Within r2SCAN+rVV10, the reaction Al-N-H* + Si2Cl6 → Al-N-Si(SiCl3)Cl2* + HCl (next cycle's ligand exchange; following N-H* + AlMe3 → N-AlMe2* + CH4 and then N-AlMe2* + NH3 → N-AlMe(NH2)* + CH4 and then N-AlMe(NH2)* + NH3 → N-Al(NH2)2* + CH4; the grafted Al is bonded to one N and two NH2 of the surface; SiCl3 = trichlorosilyl) on β-phase Si3N4(0001) at coverages of 6.0 NH2 nm⁻² and 6.0 NH nm⁻² (computational cell spanning 1.50 nm^2) is found to have a reaction-induced change in the cell's outward surface dipole, with any gaseous byproduct removed, relative to the surface before the step of -0.68 e Å. The etch step (*Si)3Si(CH3) + HF(g) → (*Si)2SiF(CH3) + *SiH (HF breaking the Si-Si back bond) on Si(111) with a single hydrogen atom chemisorbed on each first-layer silicon atom (lateral cell size: 1.15 nm²) was studied in r2SCAN+rVV10, where its change in the slab's outward dipole per simulation cell on going from the unreacted surface to the saddle point equals -0.16 e Å, its Hirshfeld charge of the reacting F in the TS equals -0.20 e, its Hirshfeld charge of the reacting H in the TS equals -0.01 e and its change in surface-normal dipole per cell with products adsorbed vs. the pre-reaction surface (outward positive) equals -0.06 e Å. The etch step (*Ge)2GeBr2 → the surface without it + GeBr2(g) (GeBr2 leaving; once the site has reacted with 1 Br2) on (100) germanium with a 2×1 dimer reconstruction and every dimer atom singly Br-terminated (lateral cell size: 1.28 nm²) was studied in r2SCAN+rVV10 (remark: includes the strain of a crowded layer; one ligand starts as a bridge to another atom; other bonds change too), where its change in the slab's outward dipole per simulation cell on going from the unreacted surface to the saddle point equals 0.10 e Å.